Calculated properties

methyl-terminated amorphous SiO$_2$ with residual OH (2.8 Si-CH$_3$ and 1.4 OH per nm²), a model of SiOCH, TiBr4 adsorbed, surface cell area 1.45 nm², p = 10 Pa by transition-state theory on r²SCAN+rVV10 (remark: not checked against measurements; one patch of a glass that a learned potential made; the slab may have a lower form) → lg θ$_{eq}$ for molecular adsorption at 250 °C, with no reactions considered -8.9
bare W(110), tetrakis(tert-butoxo)hafnium adsorbed on a full inhibitor layer of acetylacetone (enol) (bound by Hacac → C5H7O2* + ½ H2; 2.7 per nm²), 1.48 nm² cell, gas at 10 Pa by transition-state theory on rev-vdW-DF2//r²SCAN+rVV10 (remark: not checked against measurements; with estimated vibrations) → lg θ$_{eq}$ for molecular adsorption at 250 °C, with no reactions considered -11.0
amorphous Si$_3$N$_4$ with 4.3×10¹⁴ cm⁻² NH$_2$ and 4.3×10¹⁴ cm⁻² NH, (cyclopentadienyl)tris(dimethylamido)hafnium adsorbed on a full inhibitor layer of CF3COOH (bound by CF3COOH + NH2* → C2O2F3* + NH3; 3.4 per nm²), surface cell area 1.16 nm², p = 10 Pa by transition-state theory on HSE06-D3(BJ)//r²SCAN+rVV10 (remark: not checked against measurements; one patch of a glass that a learned potential made; the slab has a lower form; with estimated vibrations) → lg θ$_{eq}$ for molecular adsorption at 250 °C, with no reactions considered -10.4
Ru(0001) (clean surface), RuO4 adsorbed on a full inhibitor layer of 2,2,6,6-tetramethyl-3,5-heptanedione (enol) (bound by Hthd → C11H19O2* + ½ H2; 1.9 per nm²), less one molecule per cell,, surface cell area 1.57 nm², p = 10 Pa by transition-state theory on rev-vdW-DF2//r²SCAN+rVV10 (remark: not checked against measurements; the adsorbed precursor has a lower state, perhaps behind a barrier; with estimated vibrations) → lg θ$_{eq}$ for molecular adsorption at 250 °C, with no reactions considered 0.0